DFT results

| formula | case | method | remark | result |
|---|---|---|---|---|
| pristine (010) facet of Pnma NiSi (smallest lattice constant b) | surface Ni atom (bonded to 4 Si, and to Zr of the adsorbate; 0.1 Å below the adsorbate-free surface's top heavy atom) beside intact adsorbed Zr(NEtMe)4, coverage 0.44 per nm² | RPBE ΔSCF on r2SCAN+rVV10 geometries | its lab check passed, but had no case like this; the thin slab distorts; the surface is metastable, as it has a lower form; partly dissociated, with a bond stretched by over 18%; its calibration, in a metal, may not carry over | core-level Ni 2p3/2 binding energy (from the Fermi level, calibrated to one measured line) 853.06 eV |
| the gas-phase dissociation WCl5(OtBu) → WCl4(OtBu) + Cl | - | ωB97M-V//ωB97X-D3(BJ) | not checked against measurements; far from the other functionals | bond dissociation energy at 0 K 2.05 eV |
| wurtzite AlN with 8.33% Sr and 8.33% Ti on the cation sublattice | stress-free, one quasi-random Al40Sr4Ti4N48 cell, uniform polarization reversal through the layered hexagonal structure | r2SCAN | not checked against measurements | switching barrier 273.2 meV per formula unit; energy of the reversed state relative to the start, with the dopants left in place 21.4 meV per formula unit; spontaneous polarization (half the charge switched along c) 126.6 μC/cm² |
| (001)-oriented silicon (2×1 surface, bare apart from the active site) | loss peak (mostly the antisymmetric Si-H stretch of SiH2 bonded to two Ge) in the infrared difference spectrum (after less before, reacting groups only, field normal to the surface, 20 cm-1 line width) of the step SiH2* → SiH* + H* (bridging neighbouring atoms of two dimers in one row (Ge and Ge)), 2.4 nm² cell | r2SCAN+rVV10 | the product may have lower forms | harmonic wavenumber 2184 cm-1 |
| Ge(111), with one H on each top Ge atom | etch step (*Ge)GeI3 → *GeI + GeI2(g) (GeI2 leaving; once the site has reacted with 2 HI), 1.25 nm² cell | rev-vdW-DF2//r2SCAN+rVV10 | r2SCAN+rVV10 missed its lab check on desorption | reaction energy (to the separated products) 0.63 eV; desorption energy of the gaseous product 0.52 eV |
| the aqueous oxidation of the Si-Ge bond of Si(GeH3)(SiH3)(OH)-GeH3 (a cluster model of SiGe) by H2O2 | 3 further explicit waters, etchant at 1 mol/L, multistep oxidation | LC-ωPBE-D3(BJ)/SMD//B3LYP-D4 | this method missed its lab check; in ωB97M-V/SMD it lies below a neighboring minimum, so is no barrier from that side | Gibbs energy of the first transition state relative to the separated reactants (Si-O forms and H transfer, 25 °C) 76.1 kJ/mol |
| gas-phase dissociative ionization of the Co(CO)(NO)–tetrahydrofuran complex to Co(CO)(NO)⁺, free neutral THF and 2 electrons | thf: tetrahydrofuran | PBE0-D3(BJ)//ωB97X-D3(BJ) | not checked against measurements | thermochemical threshold energy at 0 K 8.45 eV |
| reaction Rh(MeCp)(chd)* + O* → Rh(chd)* + cyclo[C(CH3)(O)CHCHCHCH]* on Rh(100) | chd: 1,3-cyclohexadiene | rev-vdW-DF2 | this method missed its lab check; an adsorbed state has a lower form, perhaps behind a barrier; the path may rise further; only an estimate, as no saddle converged | activation barrier from the separately adsorbed reactants 0.39 eV |